Simulation summary

## VNbCu6Se8 in P-42m, No. 111
r²SCAN results
static permittivity: 7.7

## SnCdF6 in R-3, No. 148
r²SCAN results
highest phonon frequency: 631 cm-1
highest longitudinal phonon frequency at gamma: 628 cm-1
mean phonon frequency: 264 cm-1
Debye temperature of the mean phonon frequency: 507 K
widest phonon gap: 134 cm-1
zero point energy: 49.1 meV/atom